DFT results

We ran HSE06 on the KGeF3 (100) surface (P21/m, monoclinic) (13.5 Å film) and found that its mean nearest-neighbour distance is 2.011 angstrom, its extent of the slab's atomic coordinates along the surface normal is 11.80 angstrom and its min. internuclear distance is 1.827 angstrom.

We ran HSE06 on a strontium-on-lanthanum substitution (Sr_La) (site 1 of 2) in La6NO5 (C2/m, monoclinic) (1 in 18) and found that its DOS near EF (about ±0.4 eV) is 0.310 states/eV per atom.